With r2SCAN+rVV10, we obtain for R-3m Bi(0001) on I-42d ZnGeP2(110) a shortest distance across of 2.87 Å and an interface dipole of -1.09 eV.
Calculations on tetragonal MgSiAs2(100) grown on chalcopyrite MgGeAs2(100), lattice match 3 with r2SCAN+rVV10 with HSE06 band edges (remark: not checked against measurements) yield a valence offset (film less substrate) of -0.22 eV and a conduction offset (film less substrate) of 0.02 eV.
Calculations on tetragonal MgF2(110) grown on cubic TiNiSn(110) with r2SCAN+rVV10 with HSE06 band edges yield a valence offset (film less substrate) of -6.34 eV and a conduction offset (film less substrate) of 2.70 eV.
With r2SCAN with HSE06 band edges, we obtain for InP(110) with an In overlayer (remark: this method failed a lab check: a barrier's change between two contacts on one III–V crystal; this method failed a lab check: a barrier's change between two nitrides or other such compounds on Si or Ge) an electron barrier of 0.45 eV and a hole barrier of 0.88 eV. Experimentally, In on InP has a Schottky barrier for electrons of 0.3 eV (n-type, approximate typical value).
With r2SCAN with HSE06 band edges, we obtain for crystalline Mo3Nb on amorphous HfO2 with 4.5 O/nm² between them (remark: a learned potential made the glass; doubtful) a hole barrier of 3.763 eV.
With HSE06 hybrid DFT, we obtain for interstitial H at the ZrB2(0001)/GaN(0001) interface (incorporated dose: 2.85x10^14 at/cm2) (remark: the cell has a built-in field; a lone dopant may differ; an idealized interface; the same calculation in r2SCAN failed its lab check on Si and Ge) an electron barrier of 1.20 eV and a hole barrier of 2.00 eV.
Calculations on Pd(001) on LaPO4(010) (monazite structure) with r2SCAN+rVV10 yield a spacing of 1.81 Å.
With r2SCAN+rVV10, we obtain for chalcopyrite AgInTe2(110) on a tetragonal CdZnTe2(100) [zincblende (110)] substrate a work of separation of 0.76 J/m², a shortest distance across of 2.61 Å and an interface dipole of -0.02 eV.
With r2SCAN with HSE06 band edges, we obtain for NbC on N-terminated diamond(110) (remark: this method failed its lab check) an electron barrier of 1.67 eV and a hole barrier of 3.62 eV.
With HSE06 + SOC, we obtain for Ge0.9375Sn0.0625/ZnS0.0625Se0.9375 on Ge(110) a hole barrier from the first layer into the second of 1.720 eV, a calculated first layer's gap of 0.482 eV and a calculated second layer's gap of 2.328 eV.
Calculations on cubic SrTiO3(110) on a tetragonal ZnGeAs2(110) substrate with r2SCAN+rVV10 yield a work of separation of 1.13 J/m², a shortest distance across of 1.87 Å and an interface dipole of -1.44 eV.
With r2SCAN with HSE06 band edges, we obtain for a largely disordered PbZr/Al2O3 gate stack, interfacial oxygen 4.5 nm⁻² (remark: a learned potential made the glass; doubtful) a hole barrier of 4.331 eV.